Calculated properties

We ran RPBE on rescaled r2SCAN geometries on a freestanding nanowire (growth direction [100], diameter 0.86 nm) of NiSi2 (nickel disilicide) [Fm-3m, cubic] (24 atoms per repeat, as Ni8Si16) (remark: run without spin, though it may be magnetic) and found that its DOS at EF is 0.594 states/(eV atom). We ran r2SCAN on PBEsol geometries on randomly placed interstitial H atoms in NiAl [Pm-3m] (2.8 per 100 lattice sites) and found that its DOS at EF is 0.35 states/(eV atom). When a free-standing 0.63 nm thick (110) film of RuAl [Pm-3m] (3 atomic layers, with 7.9 F atoms/nm² adsorbed in an ordered layer on the top face) is calculated with PBEsol on rescaled r2SCAN geometries, the DOS at EF per conductor atom is 0.967 states/(eV atom). When O atoms randomly occupying interstitial sites in Pd2Si (palladium silicide) [P-62m, hexagonal] (12.2 per 100 lattice sites) is calculated with LDA on PBEsol geometries (remark: from only two cells; the lattice partly rebuilt itself on relaxing; a cell changed shape, which a film might not allow), the DOS at EF is 0.29 states/(eV atom).